[LAK ΔSCF on r²SCAN geometries] amorphous In-Ga-Zn oxide (In:Ga:Zn = 3:1:2), In atom (neighbours O at 2.13, 2.16, 2.16, 2.24, 2.27 and 2.28 Å; nearest metal Ga at 2.94 Å; 1.95 Å from the defect) at an O vacancy (charge +2; the missing O was bonded to 2 In, 1 Ga and 1 Zn; nearest metals In at 1.9 Å, Ga at 2.0 Å, In at 2.6 Å, In at 2.9 Å and Zn at 3.2 Å) (remark: not checked against measurements; a learned potential made the glass; includes a lasting rearrangement of the glass; without the cell's charged background, about 0.2 eV higher per unit of positive charge): core-level In 3d binding-energy shift (relative to its element's mean in the defect-free film) = 0.24 eV
[r²SCAN ΔSCF] amorphous oxide with a metal composition of In:Ga:Zn = 2:3:1, In atom (with a share of the trapped electrons; neighbours O at 2.09, 2.24 and 2.26 Å; nearest metal Zn at 2.54 Å; 1.81 Å from the defect) at an O vacancy (charge 0; the missing O was bonded to 2 In, 1 Ga and 1 Zn; nearest metals Zn at 1.4 Å, In at 1.8 Å, In at 2.3 Å, Ga at 2.7 Å and Ga at 3.8 Å) (remark: not checked against measurements; a learned potential made the glass): core-level In 3d binding-energy shift (relative to its element's mean in the defect-free film) = -0.38 eV
[HSE06 ΔSCF on r²SCAN geometries] amorphous oxide with a metal composition of In:Ga:Zn = 3:2:1, In atom (with a share of the trapped electrons; neighbours O at 2.11, 2.18 and 2.21 Å; nearest metal In at 2.88 Å; 1.95 Å from the defect) at an O vacancy holding one H (charge -1; as H on metal; the missing O was bonded to 3 In; nearest metals In at 1.9 Å, In at 2.0 Å, In at 2.4 Å, In at 3.0 Å and Ga at 3.5 Å) (remark: not checked against measurements; a learned potential made the glass; metals trap two of the electrons, and in HSE06 such forms are almost never as stable as charge +1; without the cell's charged background, about 0.2 eV higher per unit of positive charge): core-level In 3d binding-energy shift (relative to its element's mean in the defect-free film) = -0.18 eV
[r²SCAN ΔSCF] amorphous oxide of In and Ga in the atomic ratio 1:5, In atom (neighbours O at 2.14, 2.16, 2.18, 2.18, 2.21 and 2.37 Å; nearest metal Ga at 2.97 Å; 3.99 Å from the defect) at an O vacancy (charge +2; the missing O was bonded to 3 Ga; nearest metals Ga at 1.4 Å, Ga at 2.2 Å, Ga at 2.4 Å, Ga at 3.4 Å and Ga at 3.5 Å) (remark: not checked against measurements; a learned potential made the glass; the structure isn't a minimum in HSE06; includes a lasting rearrangement of the glass; without the cell's charged background, about 0.2 eV higher per unit of positive charge): core-level In 3d binding-energy shift (relative to its element's mean in the defect-free film) = 0.10 eV
[r²SCAN ΔSCF] amorphous oxide of In and Ga in the atomic ratio 1:2, In atom (with a share of the trapped electrons; neighbours O at 2.12, 2.14, 2.20 and 2.27 Å; nearest metal In at 2.78 Å; 6.19 Å from the defect) at interstitial H (charge -1; as a hydroxyl; nearest metals Ga at 2.3 Å, Ga at 2.5 Å, Ga at 2.5 Å, Ga at 2.6 Å and In at 3.0 Å) (remark: not checked against measurements; a learned potential made the glass; metals trap two of the electrons, and in HSE06 such forms are almost never as stable as charge +1; includes a lasting rearrangement of the glass; without the cell's charged background, about 0.2 eV higher per unit of positive charge): core-level In 3d binding-energy shift (relative to its element's mean in the defect-free film) = -0.57 eV
[HSE06 ΔSCF on r²SCAN geometries] amorphous oxide of In and Zn in the atomic ratio 1:2, In atom (with a share of the trapped electrons; neighbours O at 2.11, 2.15, 2.26 and 2.31 Å; nearest metal In at 2.86 Å; 4.88 Å from the defect) at interstitial H (charge -1; as a hydroxyl; nearest metals Zn at 2.2 Å, Zn at 2.2 Å, Zn at 2.6 Å, In at 2.7 Å and In at 2.9 Å) (remark: not checked against measurements; a learned potential made the glass; it may ionize in a larger cell; metals trap two of the electrons, and in HSE06 such forms are almost never as stable as charge +1; without the cell's charged background, about 0.2 eV higher per unit of positive charge): core-level In 3d binding-energy shift (relative to its element's mean in the defect-free film) = -0.69 eV
[HSE06 ΔSCF on r²SCAN geometries] amorphous oxide of In and Ga in the atomic ratio 1:1, In atom (with a share of the trapped electrons; neighbours O at 2.07, 2.18, 2.28 and 2.38 Å; nearest metal Ga at 2.72 Å; 1.48 Å from the defect) at an O vacancy holding one H (charge -1; as H on metal; the missing O was bonded to 1 In and 3 Ga; nearest metals In at 1.5 Å, Ga at 1.7 Å, Ga at 2.1 Å, Ga at 2.7 Å and Ga at 3.0 Å) (remark: not checked against measurements; a learned potential made the glass; metals trap two of the electrons, and in HSE06 such forms are almost never as stable as charge +1; includes a lasting rearrangement of the glass; without the cell's charged background, about 0.2 eV higher per unit of positive charge): core-level In 3d binding-energy shift (relative to its element's mean in the defect-free film) = -0.67 eV
[LAK ΔSCF on r²SCAN geometries] amorphous In-Ga-Zn oxide (In:Ga:Zn = 1:1:2), In atom (with a share of the trapped electrons; neighbours O at 2.14, 2.16, 2.18 and 2.32 Å; nearest metal Ga at 2.58 Å; 4.2 Å from the defect) at interstitial H (charge -1; as a hydroxyl; nearest metals Zn at 2.5 Å, Ga at 2.5 Å, Zn at 2.6 Å, Ga at 2.7 Å and Zn at 2.8 Å) (remark: not checked against measurements; a learned potential made the glass; metals trap two of the electrons, and in HSE06 such forms are almost never as stable as charge +1; includes a lasting rearrangement of the glass; without the cell's charged background, about 0.2 eV higher per unit of positive charge): core-level In 3d binding-energy shift (relative to its element's mean in the defect-free film) = -0.36 eV
[PBEsol ΔSCF on r²SCAN geometries] ZnSe, complex formed by a Cl-for-Se substitution and an In-for-Zn substitution, charge 0, atom: In with 3 Se at 2.72 to 3.08 Å, 1 Zn at 2.74 Å and 1 Cl at 2.94 Å, part of the defect (remark: such values missed their lab check, which had only other elements): core-level In 3d binding-energy shift (relative to In on Zn's site at charge +1) = -1.17 eV